Compound  System  Theory  Remark  Intrinsic coercive field from the path's steepest slope (forward) [MV/cm]  Intrinsic coercive field from the path's steepest slope (backward) [MV/cm]
Sr-substituted polar orthorhombic HfO2 with Sr on 3.12% of cation sites and 1.56% of the O sites vacant to compensate it  (001) film with ε_xx = ε_yy = +2% in the film plane, one Hf31SrO63 SQS supercell, homogeneous reversal via space group Pbcm, O atoms traversing the cation planes  DFT-LDA  the same calculation in r2SCAN+rVV10 missed its lab check; real films switch at far lower fields  17.5  17.4
polar orthorhombic (Pca21) ZrO2 with Si on 3.12% of the cation sites and Ti on 3.12% of the cation sites  stress-free, one quasi-random Zr30SiTiO64 cell, uniform polarization reversal with oxygen crossing the cation planes, through Pbcm  r2SCAN+rVV10  this method missed its lab check; the polar phase is strongly distorted; real films switch at far lower fields  31.1  13.3
Ca/Ti co-substituted wurtzite AlN with cation-site fractions of 8.33% Ca and 8.33% Ti  biaxially strained (+1%) (0001) film, single Al40Ca4Ti4N48 SQS, coherent polarization reversal through the layered hexagonal phase  DFT-LDA  the same calculation in r2SCAN+rVV10 missed its lab check; real films switch at far lower fields  25.2  23.8
wurtzite ZnO alloyed with Ca at 8.33% of the cation sites  biaxially strained (+3%) (0001) film, single Zn44Ca4O48 SQS, coherent polarization reversal through the layered hexagonal phase  DFT (PBEsol)  the same calculation in r2SCAN+rVV10 missed its lab check; real films switch at far lower fields  14.0  14.0